First-principles data

Task: estimate the SCAN+rVV10 result for Ba2SrCaSe4 in Cmmm.
Answer: enthalpy of formation -2.27 eV atom⁻¹

Task: estimate the DFT (PBEsol) result for hexagonal YNiSi in P6₃/mmc, hexagonal.
Answer: enthalpy of formation -0.83 eV atom⁻¹

Task: estimate the hybrid DFT (HSE06) result for orthorhombic Cs₂PdBr₃Cl in Amm2, orthorhombic.
Answer: enthalpy of formation -1.48 eV atom⁻¹

Task: estimate the SCAN result for tetragonal CdPbBi₂ in I-42d, tetragonal (remark: doubtful: it includes the strain energy of another functional's geometry).
Answer: enthalpy of formation 0.07 eV atom⁻¹

Task: estimate the PBEsol+D3(BJ) result for orthorhombic CsMg₂Cd₂As₃ in Pmmm, orthorhombic.
Answer: enthalpy of formation -0.48 eV atom⁻¹

Task: estimate the PET-MAD-S 1.6 (machine-learned potential) result for tetragonal Y₂AgPt₅P₂ in I4mm, tetragonal.
Answer: enthalpy of formation -0.93 eV atom⁻¹

Q: What does PET-MAD-S 1.6 (machine-learned potential) give for orthorhombic Au₃PSe₄ in Pmn2₁, orthorhombic?
A: The enthalpy of formation is -0.01 eV atom⁻¹.

Task: estimate the rVV10 result for rhombohedral In₂N in R-3m, rhombohedral.
Answer: enthalpy of formation 0.29 eV atom⁻¹